DFT (r2SCAN) predicts that In3GaAs4 (space group R3m) (+1.6% biaxial strain in the (0001) plane, other dimensions held) has a strain energy Es of 5.965 meV/atom and a direction-averaged in-plane stress σip (positive for tension) of 2.128 GPa.